Computed values

When the elementary step RuF5* → RuF4* + F* on RuAl(100) (Al termination) with CH3 pre-adsorbed at 5.6 per nm² (1.07 nm² of surface per periodic cell) is calculated with rev-vdW-DF2 (remark: this method missed its lab check on clean surfaces' barriers; the layer rearranges into a higher form than its reference, and a lower one may exist; any barrier to entering the layer is left out), the apparent activation energy relative to the gas-phase reactant is -6.79 eV. We ran PBEsol with a finer k-mesh on r2SCAN+rVV10 geometries on a PbZr0.5Ti0.5O3(001) thin-film capacitor (polar tetragonal P4mm phase) with TiN(001) electrodes at zero bias (short circuit) (16 cation planes thick, ending in (Zr,Ti)O2 below and PbO above, ordered alloy, rock-salt TiN strained to fit the film, abrupt single-domain model) (remark: not checked against measurements; the electrode is strained by up to 5.5%) and found that its energy difference between polarization states (up minus down) is 0.56 J m-2. We ran r²SCAN on Sn-doped Σ5 (001) twist grain boundary in fcc Ir (A = 0.74 nm² per solute) (remark: not checked against measurements) and found that its surface segregation energy from a substitutional site in bulk Ir, solute left at its as-cleaved site (negative if bound) is -2.47 eV. We ran r2SCAN on r2SCAN+rVV10 geometries on a vacuum-separated HfO2 (-111) slab containing 6 cation layers and constructed from the monoclinic structure (space group P21/c) (with 2 H2O taken up on each face, doped with 1 Al for Hf and 1 interstitial H per 44 Å² cell, dopants in the outermost cation layer) (remark: not checked against measurements; sensitive to the arrangement of H) and found that its E_vac offset change vs. undoped film (dopant-side face − far face) is -0.17 eV. When As on Si's site next to F on C's site in 4H-SiC in P63mc (4H polytype, charge +2, on the C site with 4 Si at 1.89 Å and the Si site with 4 C at 1.89 to 1.90 Å, atom: As with 3 C at 1.95 to 1.98 Å, part of the defect) is calculated with r²SCAN, the ground-state q_Bader(As) is 0.77 e. We ran HSE06 ΔSCF on r2SCAN geometries on the O atom (of those within 4 Å) whose 1s level changes most at interstitial H (charge -1) in In-Ga-Zn oxide (amorphous, 1:1:2 metal atomic ratio) (remark: not checked against measurements; a learned potential made the glass; some sites include a lasting rearrangement of the glass; most sites probably have a lower form) and found that its 1σ spread of the O 1s core-level binding-energy shift over 33 sites is 0.39 eV. We ran r²SCAN on W→Ir substitution (W in place of Ir) at the Σ3 (112)[1-10] symmetric tilt GB in CsCl-structure IrAl (A = 0.88 nm² per solute) (remark: not checked against measurements) and found that its free-surface segregation energy ΔE_seg^FS in IrAl, relative to the solute on a substitutional bulk site, for the most stable site on either fracture surface (negative = segregation favored) is 0.30 eV. We ran r²SCAN on a Ga atom (bonded to 4 O; 3.57 Å from the defect) at an O vacancy (charge +2; the missing O was bonded to 3 Ga; nearest metals Ga at 1.8 Å, Ga at 1.9 Å, Ga at 2.6 Å, Ga at 3.2 Å and Ga at 3.3 Å) in a-Ga-Zn-O (cation ratio Ga:Zn = 5:1) (remark: such values missed their lab check; a learned potential made the glass; includes a lasting rearrangement of the glass) and found that its ⁷¹Ga QCC (C_Q) is 18.6 MHz and its quadrupolar asymmetry is 0.23. When a sulfur atom occupying an oxygen lattice site complexed with a tungsten atom occupying a hafnium lattice site in monoclinic hafnium(IV) oxide in P2_1/c (charge +1, spin 1/2, on the O site with 4 Hf at a mean 2.20 Å, about C1 symmetry, nucleus: Hf with 7 O at 2.03 to 2.24 Å, 3.23 Å from the atom with the most spin) is calculated with r2SCAN on HSE06 geometries, the net spin within the atom's Voronoi cell is 0.001 electrons. When the CHF2CFCHF2 + F channel of gas-phase CHF2CF2CHF2 dissociation (parent molecule: 1,1,2,2,3,3-hexafluoropropane) is calculated with CCSD(T)//ωB97X-D3(BJ) (remark: not checked against measurements), the bond dissociation energy (BDE) at 0 K is 5.06 eV. We ran r2SCAN-D4/SMD//B3LYP-D4 on the aqueous cleavage of the Si-O bond of Si(OH)3-OSO2OH (a cluster model of SiO2 in sulfuric acid) by water (helped by NH3) (3 further explicit waters, etchant at 1 mol/L, associative path) (remark: this method missed its lab check) and found that its Gibbs free energy of association of the separated reactants into the reactant complex at 25 °C is -100.5 kJ/mol, its G_rel of the 1st TS (forming Si–O bond, 25 °C, zero at separated reactants) is -67.8 kJ/mol, its G_rel of the intermediate (adduct, 25 °C, separated reactants as reference) is -83.2 kJ/mol, its ΔG of TS2 vs. separated reactants (Si–O cleavage, 25 °C) is -68.6 kJ/mol and its ΔGPC relative to isolated reactants (T = 25 °C) is -108.1 kJ/mol. When the precursor complex in the gas-phase ligand metathesis of TiHBr3 with AlH3 giving TiH2Br2 and AlH2Br (singlet state) is calculated with ωB97X-D3(BJ), the separation of the aluminum and bromine atoms between which the reaction forms a bond is 3.95 Å and the Mayer bond order of the Al–Br bond formed in the reaction is 0.00. We ran r2SCAN+rVV10 on perovskite BaZrO3 with 1 Y for Zr and 1 interstitial H in 8 formula units (lowest arrangement found, stress-free, space group P1, pseudocubic axes a ≤ b ≤ c) (remark: not checked against measurements; the cell is polar, so this may be a frozen ferroelectric's response; includes local shifts around the defects) and found that its ionic dipole moment per unit volume from formal charges is 2.1 μC cm⁻². We ran GGA-PBEsol on a single Co adatom on Al(111) with 0.25 ML Ag substituted into the top layer (remark: not checked against measurements; the adatom is metastable, as it's lower once it enters or rearranges the surface; functionals disagree on its spin; the added element's arrangement is assumed) and found that its Ea for hopping along the fast-diffusion direction is 0.705 eV and its adatom–surface atom exchange barrier, Eex is 0.381 eV. We ran HSE06 + a hydrogenic model with r2SCAN's band mass on interstitial F in rock-salt PbSe in Fm-3m (remark: a lower state may be missing; spin-orbit coupling matters here, and is left out; this method missed its lab check) and found that its (0/1-) acceptor level above the valence band is 0.00 eV and its (0/1-) acceptor level below the conduction band is 0.72 eV. When an ordered monolayer of the silanetriol C6H8O3Si (O-H* + R-Si(OH)3 → O-Si(OH)2R* + H2O, R = phenyl) on hydroxyl-terminated α-Al2O3(1-102) (4.1 terminal + 4.1 bridging OH per nm²) (4.11 molecules/nm², 2 per cell) is calculated with optB88-vdW on rev-vdW-DF2 geometries (remark: not checked against measurements; the silanes aren't cross-linked; protons moved, so the layer isn't quite the equation's product), the SAM formation energy per molecule vs the unfunctionalized surface and gas-phase precursor (negative if exothermic) is -2.53 eV. We ran r²SCAN on P substituting for Ni at the coincidence interface of Si-terminated NiSi2(111) with N-terminated TiN(111) (most stable site, one solute atom per 0.88 nm², matched at 7:12 surface cells, rotated by 10.9°, TiN strained by -2.8% and -2.8%) (remark: an idealized interface, with no sites tried inside the TiN) and found that its distance between the phosphorus solute and its closest silicon neighbor is 2.28 Å, its distance between the phosphorus solute and its closest nitrogen neighbor is 2.96 Å, its Bader charge of the P solute is -1.55 e and its site volume of the P solute from Voronoi tessellation is 15.8 Å3. We ran PBEsol ΔSCF on r2SCAN+rVV10 geometries on a C atom (in C4F6; bonded to F and 2 C; one of 2 alike) of reacted hexafluorobutadiene (rearranged) on bare anatase TiO2(101) (coverage 0.86 per nm²) (remark: its lab check passed, but had no case like this; other products may be lower) and found that its binding energy Eb of the carbon 1s level with respect to the vacuum level of the surface without adsorbates (calibrated to one measured line) is 294.05 eV. We ran RPBE + harmonic transition-state theory on rescaled r2SCAN geometries and vibrations on He_i migration in tetragonal tungsten silicide in I4/mmm ((001) plane, fastest direction, P_He = 1 bar, dilute-solution assumption, ignoring compound formation) (remark: not checked against measurements) and found that its log10 permeability in atoms/(m·s) at 100 °C is -69.2, its log10 permeability in atoms/(m·s) at 400 °C is -31.2 and its log10 permeability in atoms/(m·s) at 800 °C is -13.5. When the recoil ejection of SiI from the surface of slab of Si(100)-(2×1) with each dimer atom capped by one H and 0.8 caps per nm² subsequently exchanged for I (single 33.0 eV recoil event, entire SiI fragment knocked perpendicularly away from the surface, initially held by 3 Si–Si bonds with its Si atom 2.29 Å lower than the highest atom, lateral cell area 1.18 nm², 0 K) is calculated with r2SCAN molecular dynamics, the perpendicular kinetic energy E⊥ of SiI at 60.8 fs is 23.75 eV, the perpendicular kinetic energy E⊥ of SiI at 70.02 fs is 23.06 eV and the perpendicular kinetic energy E⊥ of SiI at 79.38 fs is 22.59 eV. When a surface Zn atom (bonded to 2 F and 2 O, and to Br of the adsorbate; 2.6 Å below the adsorbate-free surface's top heavy atom) beside reacted HBr (split into Br (on Zn) and H (on O)) on fluorinated w-ZnO(10-10), 11.9 F nm⁻² (areal coverage of 0.75 per square nanometer) is calculated with PBEsol ΔSCF on r2SCAN+rVV10 geometries (remark: its lab check passed, but had no case like this; the surface is metastable, as it has a lower form; other products may be lower), the EB(Zn 2p3/2) − EB(substrate Zn 2p3/2) is 0.54 eV. We ran harmonic transition-state theory on optB88-vdW//rev-vdW-DF2 on the reaction Rh(acac)(cod)* → Rh(cod)* + acac* on Rh(111) precovered with 23.5 B per nm² (1.57 nm² cell, acac: acetylacetonate, cod: 1,5-cyclooctadiene) (remark: the same calculation in rev-vdW-DF2 missed its lab check on clean surfaces' barriers; the surface itself rearranges; an adsorbed state may be short-lived; the layer has a lower arrangement that the search missed; the barrier may be far too high, as the path may not begin at the reactant's lowest pose; the saddle has no imaginary mode on a rigid slab; the search may have missed a lower arrangement of the layer; DFT didn't follow the whole path; the saddle is mainly another motion than the bond's breaking; may be too fast, as any rise to the separated fragments isn't counted) and found that its log10(kf/s⁻¹) at 200 °C is 8.1, its log10(kf/s⁻¹) at 300 °C is 8.9 and its log10(kf/s⁻¹) at 400 °C is 9.5. When a silver interstitial in zinc-blende gallium monoarsenide in F-43m (at the energy minimum of the migration path) is calculated with r²SCAN (remark: a rival form or path lies close; this method missed its lab check), the isotropic elastic dipole in charge state +1 with the Fermi level at the VBM (positive for lattice expansion) is 8.3 eV. We ran PBEsol on r2SCAN+rVV10 geometries on perovskite SrTiO3 with 1 Ba for Sr and 1 Zr for Ti in 8 formula units (one quasi-random cell, stress-free, space group R3, pseudocubic axes a ≤ b ≤ c) (remark: not checked against measurements) and found that its a-axis Born effective charge averaged over the Sr atoms is 2.56 e, its average Sr Born charge Z* parallel to b is 2.56 e, its mean Born effective charge Z*cc of Sr is 2.56 e, its a-axis Born effective charge averaged over the Ba atoms is 2.72 e, its average Ba Born charge Z* parallel to b is 2.72 e and its mean Born effective charge Z*cc of Ba is 2.72 e.